{"compound": "Ba7Fe7F34", "space_group": "C2/m", "method": "r2SCAN+U", "saturation magnetic polarisation J_s [T]": 0.096}
{"compound": "Ba4Ir", "space_group": "I41/amd", "method": "r2SCAN", "saturation magnetic polarisation J_s [T]": 0.014, "spin polarisation P(E_F) [%]": -6}
{"compound": "ZrPdIn", "space_group": "P63/mmc", "method": "r2SCAN", "ε″ (interband, 3 eV)": 11, "ε″ (interband, 5 eV)": 8.3}
{"compound": "FeMo6Se8", "space_group": "P1", "method": "r2SCAN", "energy separation to the next valence band of the same spin [eV]": 0.07}
{"compound": "IrPtZnAl", "space_group": "P4mm", "method": "r2SCAN", "E_form [eV/atom]": -0.8}
{"compound": "C12H19Cl2N3OPd", "space_group": "P-1", "method": "r2SCAN + spin-orbit coupling", "valence-band spin-splitting energy [meV]": 0.00, "valence-band spin-splitting coefficient α [eV Å]": 0.00, "conduction band spin-splitting energy [meV]": 0.00, "conduction-band spin-splitting constant α [eV Å]": 0.00}
{"compound": "Nb4GaC2S", "space_group": "P-6m2", "method": "r2SCAN", "hyperbolic bandwidth [eV]": 0.14, "mean imaginary part of the interband dielectric function from 800 to 2500 nm": 50}
{"compound": "Ni9Zn2Ga", "space_group": "P4/mmm", "method": "r2SCAN", "reflectance at 450 nm [%]": 61, "reflectance at 550 nm [%]": 67, "reflectance at 633 nm [%]": 67, "reflectance at 650 nm [%]": 67}
{"compound": "MgAg5Al2", "space_group": "I4/mmm", "method": "r2SCAN", "mean imaginary part of the interband dielectric function from 800 to 2500 nm": 11}
{"compound": "Co2Ni5Cu", "space_group": "Immm", "method": "r2SCAN", "mean Bader effective charge Q_B of Co [e]": 0.14, "mean Bader effective charge Q_B of Ni [e]": -0.06, "mean Bader effective charge Q_B of Cu [e]": 0.00}
{"compound": "Ta2V4Co3C3", "space_group": "C2/c", "method": "r2SCAN", "D(E_F) with spin-orbit interaction [per eV per atom]": 0.53, "E_coh with spin-orbit coupling [eV/atom]": 6.26}
{"compound": "ScNi6B4", "space_group": "I-42m", "method": "r2SCAN", "ε″ (interband, 0.5 eV)": 84, "ε″ (interband, 0.75 eV)": 62, "ε″ (interband, 1 eV)": 47, "ε″ (interband, 1.25 eV)": 42, "ε″ (interband, 1.5 eV)": 32, "ε″ (interband, 2 eV)": 19}